First-principles data

[r2SCAN+rVV10] bare Ru(0001), gain peak (mostly the umbrella of CH3 bonded to Si; the lower in wavenumber of 2 such) in the infrared difference spectrum (after less before, reacting groups only, field normal to the surface, 20 cm-1 line width) of the step SiMe3* → SiMe2* + Me* (earlier: SiMe3(NMe2) dissociates at its bond to NMe2), 1.0 nm² cell (remark: not checked against measurements; the product may have lower forms): increase in infrared intensity per cell (equivalent single line of the same height) = 2.9 km/mol
[r2SCAN] amorphous Ga-Zn mixed oxide with a molar Ga-to-Zn ratio of 2:1, Ga atom (bonded to 4 O; to 5 O without the defect; 2.30 Å from the defect) at an O vacancy holding two H (charge +2; as one H on metal and a hydroxyl; the missing O was bonded to 2 Ga and 2 Zn; nearest metals Ga at 1.7 Å, Ga at 2.3 Å, Zn at 2.4 Å, Zn at 2.5 Å and Ga at 3.5 Å) (remark: not checked against measurements; a learned potential made the glass; without the cell's charged background, about 0.2 eV higher per unit of positive charge; with the core hole its sign may differ): initial-state Ga 1s core-level binding energy shift relative to the Ga average in the defect-free film = -0.14 eV, initial-state Ga 1s core-level shift (CLS) from the same atom's binding energy in the pristine structure = 0.27 eV
[rev-vdW-DF2] reaction Mo(PhEt)2* + O* → Mo(cyclo[C(CHCH3)CHCHCHCHCH])(PhEt)* + OH* on Mo(321) precovered with 7.8 O per nm², 1.67 nm² cell, PhEt: ethylbenzene (remark: this method missed its lab check on clean surfaces' barriers; the barrier may be far too high, as the path may not begin at the reactant's lowest pose; the clean surface was searched harder than the layer; only an estimate, as no saddle converged; it binds differently on the clean surface; the clean surface's cell may differ in width): coverage-induced shift of the transition-state energy from its clean-surface value, both relative to the gas phase = 4.15 eV
[r2SCAN] amorphous Ga-Zn oxide (Ga:Zn = 5:1), 13 O atoms (those within 4 Å of the defect) at an O vacancy holding one H (charge +1; as H on metal; the missing O was bonded to 2 Ga and 1 Zn; nearest metals Ga at 1.8 Å, Ga at 2.2 Å, Zn at 2.4 Å, Ga at 2.9 Å and Ga at 3.1 Å) (remark: not checked against measurements; a learned potential made the glass; without the cell's charged background, about 0.2 eV higher per unit of positive charge): average initial-state O 1s core-level binding energy shift relative to the same atoms in the defect-free structure = 0.07 eV
[rev-vdW-DF2] CoCl2* dissociation to CoCl* and Cl* on the Al/Co-terminated CoAl(110) surface at a preadsorbed Al coverage of 14.3 nm⁻², 0.91 nm² of surface per periodic cell (remark: this method puts whole depositions too far uphill; an adsorbed state may be short-lived; it may split as it lands; the surface itself rearranges): reaction energy at infinite separation of the adsorbed species = -0.04 eV
[rev-vdW-DF2] adlayer of MeCp on Al-terminated D023-ZrAl3(110), 1.47 nm² of surface per periodic cell: Φ(θ = 2.7 nm⁻²) = 3.78 eV, mean atoms-in-molecules (Bader) net charge per adsorbate at 2.7 per square nanometre = -0.79 e, Φ(θ = 4.1 nm⁻²) = 3.99 eV, mean atoms-in-molecules (Bader) net charge per adsorbate at 4.1 per square nanometre = -0.72 e, Φ(θ = 4.8 nm⁻²) = 3.95 eV, mean atoms-in-molecules (Bader) net charge per adsorbate at 4.8 per square nanometre = -0.81 e
[HSE06 on r2SCAN geometries] amorphous In-Ga-Zn oxide (In:Ga:Zn = 2:3:1), Zn atom (bonded to 4 O; 3.53 Å from the defect) at an O vacancy (charge 0; the missing O was bonded to 2 In and 1 Ga; nearest metals Ga at 1.5 Å, In at 1.7 Å, In at 2.5 Å, Ga at 2.8 Å and Zn at 3.1 Å) (remark: such values missed their lab check; a learned potential made the glass): electric quadrupole interaction constant C_Q(⁶⁷Zn) = 7.2 MHz
[r2SCAN+rVV10] P42/nmc tetragonal modification of ZrO2, coherent with the (101) plane of the polar phase at +1% biaxial strain, in its own most stable orientation: mean in-plane stress (tensile positive) = 2.2 GPa
[harmonic transition-state theory on RPBE//rev-vdW-DF2] reaction AlH(Cp)* → AlH* + (Cp)* on Al/Ru-terminated RuAl(110) (remark: an adsorbate's ring lies on the surface, and has nearly left its metal): log10 of the forward rate constant in s⁻¹ at 200 °C = 9.2, log10 of the forward rate constant in s⁻¹ at 300 °C = 10.1, log10 of the forward rate constant in s⁻¹ at 400 °C = 10.7
[r2SCAN] O vacancy with added N near the amorphous SiO2/amorphous InGaZnO4 interface (model 2), a-InGaZnO4 side of interface 1, d = 2.3 Å (remark: one site in one model; a metastable level in HSE06; the glass itself may hold the carrier; the defect moves or rebonds away from this site; a nearby site is lower; a lower state of another sort isn't counted; includes a wider rearrangement of the stack; an unsure charge correction; the same calculation in HSE06 missed its lab check): (+5/+4) charge transition level above the VBM of amorphous InGaZnO4 = 1.46 eV
[HSE06] 4H-silicon carbide (P63mc), O_{i}-C_{i} complex, M_tot = 0 μ_B at q = +2, M_tot = 1 μ_B at q = +1 (remark: such energies were too low in their lab check): vertical PL energy, conduction band electron captured by the defect at q = +2 = 1.57 eV, optical ionization energy (vertical) for electron detrapping from charge +1 = 2.43 eV, vertical emission energy for radiative hole capture at charge state +1 = 0.71 eV, E_abs for hole photoemission to the valence band from q = +2 (vertical) = 1.57 eV
[rev-vdW-DF2] OH-terminated α-cristobalite SiO2(101) with 4.9 single Si-OH groups per nm², band of the bend of OH bonded to Si (the higher in wavenumber of 2 such; one mode per cell) at the reacting site after the step O-H* + Hf(OMe)4 → O-Hf(OMe)3* + MeOH, cell covering 1.6 square nanometres (remark: such values missed their lab check in r2SCAN+rVV10; the product may have lower forms): harmonic frequency = 1064 1/cm